First-principles data

Task: estimate the r2SCAN meta-GGA result for ThCr2Si2-type Pd2SrSb2 (I4/mmm).
Answer: net magnetization 0.00 μ_B/atom

Q: What does r2SCAN meta-GGA give for PtPbSe(100) (P2_13)?
A: The vacuum work function is 4.45 eV.

Q: What does r2SCAN meta-GGA give for CuAu-ordered copper indium telluride(113)?
A: The surface formation energy is 0.39 J/m2.

Task: estimate the r2SCAN, for its lowest face result for Hf2Zr2C3 (C2/m).
Answer: γ_s 1.88 J/m2 and workfunction ϕ 3.43 eV

Q: What does band alignment in G0W0 (on r2SCAN's bands) give for the (100) surface of pyrochlore Lu2Ti2O7 (Fd-3m) (remark: a learned potential puts a cut that couldn't be used 0.24 J/m² lower)?
A: The G₀W₀ ionisation potential (IP) is 7.91 eV and the E_vac − E_CBM (G0W0, most stable face) is 3.34 eV.

Task: estimate the r2SCAN+rVV10 result for the (001) surface of Cs3Ca2F7 (I4/mmm).
Answer: ionization potential (IP) 6.42 eV

Task: estimate the r2SCAN meta-GGA result for the (112) surface of Zn3GaO4 (I-42m) (remark: on the Zn3Ga side of (112), C next to Zn, H to Ga).
Answer: energy barrier for CH4 dissociation from the molecularly adsorbed state (r²SCAN) 1.23 eV, r2SCAN activation energy for CH4 dissociation from the gas phase 1.153 eV, r2SCAN energy of CH4 fragments coadsorbed on neighboring sites -0.53 eV and transition-state energy E_TS for dissociative adsorption of CH4 (r²SCAN) 1.15 eV

Q: What does r2SCAN meta-GGA give for SnZr3N2 (P6_3/mmc)?
A: The average volume per atom is 15.4 Å³/atom.

Task: estimate the learned potential, on a structure that it relaxed and DFT didn't result for the (102) surface of CoNiAl2 (P4/mmm) (slab: large).
Answer: ΔE_C* (MLFF energy and relaxation, not DFT-relaxed) 2.015 eV, CH3 adsorption energy from a machine learning potential (structure relaxed with that potential, not DFT) 0.48 eV and E_ads(C) − E_ads(CH3) (ML potential energies and geometry, not DFT-relaxed) 1.54 eV

Task: estimate the r2SCAN meta-GGA result for ZnRu2Sc3C (P4/mmm).
Answer: ΔH_f -0.46 eV per atom

Q: What does r2SCAN meta-GGA give for Zn2GdLiGe2 (P6_3/mmc)?
A: The ΔH_f is -0.50 eV per atom.

Q: What does r2SCAN meta-GGA give for Ga8IrLu2(113) (P4/mmm)?
A: The vacuum work function is 4.35 eV.

Task: estimate the a fit to the RPA's screening (on r2SCAN's bands) result for K3SbS4 (Cmc21).
Answer: reciprocal screening length 1.21 Å⁻¹

Task: estimate the r2SCAN meta-GGA result for Pt31MoS32 (Imm2).
Answer: calculated bandgap energy 0.44 eV

Q: What does HSE06+D3 give for CdAg2SiS4 (I-42m)?
A: The net magnetization is 0.00 μ_B/atom.

Q: What does r2SCAN, over all directions give for Bi2Se2S (R-3m)?
A: The average electron effective mass is 0.17 m₀.

Q: What does HSE06 hybrid DFT give for SnSc2O5 (C2/c)?
A: The calculated bandgap energy is 5.12 eV.

Task: estimate the r2SCAN+rVV10 result for AlInCdTe4(102) (I-4) (remark: about 0.3 eV more on a face of like energy).
Answer: electron affinity (semilocal DFT) 4.04 eV and VBM depth below vacuum (semi-local functional) 5.75 eV

Task: estimate the r2SCAN meta-GGA result for L21 AlTiFe2.
Answer: site magnetic moment (max.) 0.79 Bohr magnetons, saturation magnetisation μ_0M_s 0.23 T, absolute value of the spin polarization at E_F 93 % and FM stabilisation energy against the most favourable competing order 27 meV per magnetic atom
Experimentally, AlTiFe2 (phase not stated) has a saturation moment per atom of 0.0275 μB (4.2 K).

Task: estimate the r2SCAN meta-GGA result for Al9Mn3Ca (C2/m).
Answer: ΔH_f -0.27 eV per atom

Task: estimate the r2SCAN+rVV10 result for SmNiSb2 (P4/nmm).
Answer: crystal elongation from the Wulff construction 1, ECS flatness 1.09, surface area fraction of the dominant form on the equilibrium crystal shape 35 %, weighted surface energy of the Wulff shape 1.06 J/m2, nanoparticle formation energy (size 5 nm) -0.630 eV per atom and sphericity of the Wulff shape 0.96

Task: estimate the r2SCAN meta-GGA result for MoTc2B (Cmcm).
Answer: average volume per atom 12.3 Å³/atom

Task: estimate the r2SCAN meta-GGA result for FeNaK2O3 (C2/m).
Answer: net magnetization 0.00 μ_B/atom

Q: What does r2SCAN meta-GGA give for Cu3IrLa2 (Pmmn)?
A: The average volume per atom is 20.9 Å³/atom.

Task: estimate the r2SCAN meta-GGA result for AlNaSe2(110) (I-42d).
Answer: surface formation energy 0.48 J/m2

Q: What does a hydrogen-like model (on r2SCAN+rVV10's band mass) give for interstitial Li (Li(i)) in InZnAgSe3 (Cm) (remark: a hydrogen-like estimate)?
A: The donor level below the CBM is 0.01 eV and the ionization energy of the deepest defect level, measured from the nearer band edge is 0.01 eV.

Task: estimate the r2SCAN meta-GGA result for Cu3Ni9Ta4 (Pmm2).
Answer: net magnetization 0.00 μ_B/atom

Task: estimate the r2SCAN+rVV10 result for Hf5K4O12 (P-3m1).
Answer: elastic shear modulus 67 GPa and tensile modulus 175 GPa

Task: estimate the r2SCAN+rVV10 result for ZnPd4(01-15) (R-3m).
Answer: vacuum work function 5.09 eV

Q: What does r2SCAN meta-GGA give for Zn9Ni3Tm(001) (C2/m) (no spin)?
A: The surface formation energy is 1.32 J/m2.

Task: estimate the G0W0 with the Bethe-Salpeter equation (from r2SCAN) result for PdBa2H4 (Pnma).
Answer: calculated E_g^opt (G0W0+BSE) 2.32 eV, G0W0-BSE energy of the first direct exciton 2.40 eV and calculated exciton binding energy included in the optical gap 0.24 eV

Task: estimate the DFT (PBEsol) result for Zr5Ge3(11-22) (P6_3/mcm).
Answer: vacuum work function 3.73 eV